DFT results

HSE06 run on zinc-blende ZnS (F-43m), sulfur divacancy (V_S–V_S), most stable geometry for each charge state (remark: not checked against measurements) finished: hydrostatic strain-induced shift in formation energy for charge state q = 0 at ΔV/V = -1.5% = -227 meV, hydrostatic strain-induced shift in formation energy for charge state q = 0 at ΔV/V = +1.5% = 178 meV, change in defect formation energy at +2% biaxial strain in the (001) plane, most favorable orientation, charge state 0 = 167 meV, strain-induced shift in formation energy for the lowest-energy defect orientation, uniaxial stress along [110], +1% strain, q = 0 = 20 meV
PBE0-D3(BJ) run on gas-phase reaction Si(nPr)(OMe)3 + HF → SiF(OMe)3 + C3H8 finished: reaction enthalpy at 298 K = -142.7 kJ mol⁻¹, reaction entropy at 298 K and 1 bar = 15 J/(mol K)
BEEF-vdW on rescaled rev-vdW-DF2 geometries run on substitutional Ni at a site 2.1 Å below the Mo(110) surface (remark: the same calculation in rev-vdW-DF2 missed its lab check on pure metals) finished: energy change on replacing one Mo with Ni (solid Mo and ferromagnetic solid Ni reservoirs) = 0.78 eV, solute segregation energy (zero at the corresponding site 4.4 Å deep, negative where this site is more stable) = -0.06 eV
optB86b-vdW run on an antiparallel bilayer of MoSe2 in AbA BaB stacking, sites lettered from the bottom, anions in capitals (remark: not checked against measurements) finished: valence band maximum with respect to the top-surface vacuum level = -5.331 eV, CBM vs. vacuum (top surface) = -4.139 eV
HSE06 run on tetragonal Zr2Ir (I4/mcm), DFT-r2SCAN optimised crystal structure (remark: the lattice has imaginary phonons at 295 K in one or more functionals) finished: product of bulk resistivity and electron mean free path for current along a, with constant mean free path = 14.8 ×10⁻¹⁶ Ω m², c-axis ρ₀λ figure of merit in the constant-mean-free-path approximation = 15.7 ×10⁻¹⁶ Ω m², ρλ (constant λ, from direction-averaged σ) = 15.1 ×10⁻¹⁶ Ω m²
transition-state theory on optB88-vdW//r²SCAN+rVV10 run on amorphous TiO2 with 4.1 OH per nm², tetrakis(dimethylamido)hafnium adsorbed on a full inhibitor layer of (dimethylamino)trimethylsilane (bound by SiMe3(NMe2) + H* → SiC3H9* + C2H7N; 3.4 per nm²), 1.46 nm² cell (remark: not checked against measurements; one patch of a glass that a learned potential made; with estimated vibrations) finished: base-10 logarithm of the rate constant for desorption of the intact molecule in s⁻¹ at 150 °C = 9.8, base-10 logarithm of the rate constant for desorption of the intact molecule in s⁻¹ at 250 °C = 11.6, base-10 logarithm of the rate constant for desorption of the intact molecule in s⁻¹ at 350 °C = 12.8
HSE06 on r²SCAN geometries run on cubic GaAs (F-43m), Si on As's site at the As core of the Frank partial of vacancy type, b = 1/3⟨111⟩, line direction ⟨110⟩, stacking fault on (111), lowest-energy core structure found, one defect per 16.0 Å of dislocation line (remark: the same calculation in r2SCAN missed its lab check in Si; includes the potential of a charged line, which depends on the cell) finished: defect–dislocation interaction energy, attraction counted as positive, Fermi energy 0.26 eV above the valence band edge = 0.99 eV, defect–dislocation interaction energy, attraction counted as positive, Fermi energy 1.22 eV above the valence band edge = 0.58 eV
r²SCAN+rVV10 run on Ti(0001) at a terrace loading of 5.1 Cl/nm², etch step *TiCl + *Cl → TiCl2(g) (the Ti is an adatom, and takes Cl from the terrace), A = 1.19 nm² per surface cell (remark: not checked against measurements; r2SCAN+rVV10's magnetism here may be an artefact; the saddle may be that of another motion) finished: barrier height = 0.23 eV, reverse reaction barrier with the products still adsorbed = 0.34 eV
r²SCAN+rVV10 run on cubic In3AlAs4 (P-43m), Si atom occupying an In lattice site, ordered phase of the alloy finished: QTAIM charge of the Si atom with the defect in the +1 charge state = 1.18 e
HSE06 (relaxed in HSE06) run on nitrogen incorporated in place of oxygen in the amorphous InGaZnO4 network, O site with Ga, Zn and In neighbors at 1.89, 1.95 and 2.12 Å in the pristine host, Fermi level at the CBM, relative to ½N2 and ½O2 (remark: a learned potential made the glass; not checked against measurements, and a related check on crystals missed; one site in one model) finished: formation energy in charge state 0 = 4.74 eV, formation energy in charge state -1 = 3.80 eV
PBE0-D3(BJ)//ωB97X-D3(BJ) run on dissociative attachment of a free electron to CHClBr (gas phase, products CHCl⁻ and Br) (remark: not checked against measurements) finished: E_th (thermochemical, 0 K) = 1.92 eV
HSE06 on r²SCAN geometries run on amorphous 1:4:1 indium-gallium-zinc oxide, O atom (bonded to 2 In and 1 Ga; 3.24 Å from the defect) at an O vacancy holding one H (charge -1; as H on metal; the missing O was bonded to 1 In and 2 Ga; nearest metals Ga at 1.5 Å, In at 1.6 Å, Ga at 2.3 Å, Ga at 3.3 Å and Zn at 3.6 Å) (remark: such values missed their lab check; a learned potential made the glass; metals trap two of the electrons, and in HSE06 such forms are almost never as stable as charge +1) finished: electric quadrupole coupling constant C_Q of the O-17 nucleus = 5.81 MHz
HSE06-D3(BJ) on r²SCAN+rVV10 geometries run on free-standing graphene sheet with a six-atom vacancy (one ring), N substituted at its 6 edge sites and one H2 molecule on top (remark: r2SCAN+rVV10 missed its lab check on the few such cases measured; the molecule can also react with the sheet; partly strain, at r2SCAN+rVV10's lattice constant) finished: transition-state energy E_TS for crossing the membrane, relative to the free gas = 0.079 eV, permeation barrier from the physisorbed state = 0.181 eV
rev-vdW-DF2 run on unmodified copper (100), ordered monolayer of the phosphonic acid C18H39O3P (R-PO(OH)2 → RPO3* + H2, R = octadecyl), coverage 5.26 molecules nm⁻², 2 per surface cell finished: number of tail bonds in the gauche conformation = 0 per cell, avg. no. of bonds to substrate = 4.5 per molecule, mean molecule–substrate oxygen–copper bond distance = 2.02 Å
HSE06 run on wurtzite-structure GaN containing 25 at.% zinc and 25 at.% silicon relative to total cations, fully relaxed, single Ga24Zn12Si12N48 SQS (remark: not checked against measurements) finished: √(C_33^D/ρ) = 8.54 km/s
PBEsol on r²SCAN geometries run on hexagonal Ti3SiC2 (P63/mmc), Ru diffusing by the vacancy mechanism, Si-site substitutional–vacancy pair, vacancy also on the Si site (remark: the same calculation in r2SCAN missed its lab check; a lower path may be missing) finished: activation energy for diffusion with a frozen-in vacancy concentration = 0.70 eV
RPBE//rev-vdW-DF2 run on reaction Al(MeCp)I2* → AlI2* + (MeCp)* on Al/Sc-terminated Al3Sc(111) (remark: this method puts whole depositions too far uphill) finished: surface reaction energy ΔE, each adsorbate in its own cell = -0.38 eV
HSE06 on r²SCAN+rVV10 geometries run on polar orthorhombic (Pca21) ZrO2, stress-free, uniform polarization reversal with the polar and spacer layers swapping roles (remark: not checked against measurements; the band's highest image may be no saddle; may be too low, as this method's own top may lie elsewhere; another path to the same state is lower) finished: ferroelectric switching barrier = 42.5 meV per formula unit
transition-state theory on r²SCAN+rVV10 run on amorphous Si3N4 with 4.3 NH2 and 4.3 NH per nm², reaction NH2* + OctPO3H2 → C8H18O3P* + NH3 (OctPO3H2 = octylphosphonic acid), 2.33 nm² cell, gas at 10 Pa (remark: this method missed its lab check on sticking probabilities; its edge-sharing tetrahedra may be unusually reactive; one patch of a glass that a learned potential made; the slab has a lower form; with estimated vibrations) finished: Arrhenius parameter E_a for the rate constant from the adsorbed state at 250 °C = 0.72 eV, log10(A / s⁻¹) for the reaction from the adsorbed state at 250 °C = 13.8, log10 of the rate constant from the adsorbed state in s⁻¹ at 250 °C = 6.9, base-10 logarithm of the reactive sticking coefficient, 250 °C = 0.0
r²SCAN+rVV10 run on one Cu atom on a free-standing pristine PtS2 monolayer with the octahedral 1T structure, where the adatom comes to rest (remark: this method missed its lab check) finished: out-of-plane distance from the centre plane of the sheet = 2.40 Å
HSE06 (relaxed in HSE06) run on an interstitial H2 molecule in amorphous In-Ga-Zn oxide (In:Ga:Zn = 2:2:1), Fermi level at the conduction band minimum, against H2 gas (remark: a learned potential made the glass; not checked against measurements) finished: SD of ΔE_f over void-adjacent sites (q = 0, no H2 dissociation) = 0.13 eV
ωB97X-D3(BJ) run on gaseous SnBrI3⁻, doublet, anion of: bromotriiodotin finished: distance between the tin and bromine atoms = 2.540 Å, shortest centre–ligand Sn–I bond distance = 2.789 Å, max. central atom-ligand distance d(Sn-I) = 2.814 Å, Br-Sn-I bond angle = 101 °, narrowest I–Sn–I angle = 114 °, largest angle subtended at Sn by two I atoms = 121 °
r²SCAN run on AlN (P63mc), ordered alloy with Ga on 1 of 2 Al sites, wurtzite structure, neutral AlGaN2 cell of symmetry P3m1, Ga fills whole (0001) planes, in shear on (10-10) along [-12-10], other stresses relaxed finished: interatomic distance of the most elongated Al-N neighbor pair at 0% applied shear strain = 1.904 Å, interatomic distance of the most elongated Al-N neighbor pair at 1.4% applied shear strain = 1.907 Å, interatomic distance of the most elongated Al-N neighbor pair at 3.5% applied shear strain = 1.912 Å, interatomic distance of the most elongated Al-N neighbor pair at 7% applied shear strain = 1.920 Å, interatomic distance of the most elongated Al-N neighbor pair at 10.5% applied shear strain = 1.929 Å, interatomic distance of the most elongated Al-N neighbor pair at 14% applied shear strain = 1.937 Å
r²SCAN + T-matrix and Boltzmann transport run on 4H-SiC (P63mc), Te on C's site, 4H polytype, quasi-cubic (k) C site, charge +2, no free-carrier scattering, 1e20 defects/cm³, averaged over directions (remark: this method missed its lab check on dopants that give free carriers; the defect's scattering is probably a little low) finished: lattice thermal conductivity κ_L at 300 K for a boundary mean free path of 20 nm = 23.6 W m-1 K-1, lattice thermal conductivity κ_L at 300 K for a boundary mean free path of 100 nm = 47.6 W m-1 K-1, lattice thermal conductivity κ_L at 300 K for a boundary mean free path of 1000 nm = 74.3 W m-1 K-1
r²SCAN run on wurtzite-structure ZnO with 8.33% of its cation sites occupied by Cd, fully relaxed, single Zn44Cd4O48 SQS (remark: the same calculation in r2SCAN+rVV10 missed its lab check) finished: ε_∞ perpendicular to c = 4.52, ε_∞,∥ = 4.58
HSE06//r²SCAN+rVV10 run on rearranged, otherwise clean β-Ga2O3(010) slab with HF adsorbed at an areal density of 2.9 nm⁻², removal of one surface atom as GaF3(g), A = 1.37 nm² per surface cell (remark: not checked against measurements; a rebuilt layer, which a real surface needn't reach; an upper bound) finished: removal energy at the easiest site found, with any ligands taken from the surface = 4.65 eV
r²SCAN+rVV10 run on H/Ge(111) at a coverage of one H on every top-layer Ge atom, etch step (*Ge)3Ge(OH) + HF(g) → (*Ge)2GeF(OH) + *GeH (HF breaking the Ge-Ge back bond), 1.25 nm² slab model (remark: a structure isn't fully relaxed) finished: vibrational zero-point correction to the saddle-point energy relative to the infinitely separated reactants = -0.08 eV, ΔE_ZPE of adsorption into the pre-reaction state = 0.08 eV, ZPE correction to ΔE_rxn (product relative to separated reactants) = 0.00 eV
PBEsol run on polar orthorhombic Hf0.5Zr0.5O2 (space group Pca2_1) with 12.5% of the cations replaced by Gd and 12.5% by Ta, stress-free, single Hf12Zr12Gd4Ta4O64 special quasirandom structure, collective polarization reversal through the Pbcm intermediate with oxygen crossing the cation planes (remark: the same calculation in r2SCAN+rVV10 missed its lab check; real films switch at far lower fields) finished: intrinsic coercive field from max. dE/dP along the path, forward switching = 15.7 MV/cm, intrinsic E_c from the steepest slope of the path (backward) = 16.5 MV/cm
HSE06 run on interstitial H in non-crystalline In-Ga oxide of metal ratio In:Ga = 2:1, site-averaged (remark: a learned potential made the glass; not checked against measurements; only 12 of 32 sites gave a value; in r2SCAN it would probably ionise first at some sites; a larger cell would probably lower r2SCAN's barrier at most sites) finished: minimum one-step migration barrier of H from a metal cation to a lattice oxygen, giving OH, in the -1 charge state = 1.28 eV
harmonic transition-state theory on rev-vdW-DF2 run on the reaction Ru(C2H5)* + O* → Ru(C2H4)* + OH* on Ru(10-11) (remark: this method missed its lab check on barriers) finished: log10 of the forward rate constant in s⁻¹ at 200 °C, per site at unit coverages = 3.0, log10 of the forward rate constant in s⁻¹ at 300 °C, per site at unit coverages = 4.6, log10 of the forward rate constant in s⁻¹ at 400 °C, per site at unit coverages = 5.7, log10 of the reverse reaction rate per site in s⁻¹ at unit coverages and 300 °C = 7.3
PBEsol run on Sn5 cluster on H-terminated Si(111) (one H per top Si atom), without surface reaction (remark: the same calculation in r2SCAN+rVV10 missed its lab check; rests on an intact structure that is metastable against reacting with the surface) finished: energy of the heaped or upright form less the flat-lying form = -1.15 eV
r²SCAN+rVV10//rev-vdW-DF2 run on the reaction Ta((CH3)3CN)(N(CH3)2)(NH2)* → Ta((CH3)3CN)(NH2)* + N(CH3)2* on N-terminated ε-TaN(10-11) (remark: this method puts whole depositions too far uphill) finished: surface reaction energy ΔE, each adsorbate in its own cell = -0.01 eV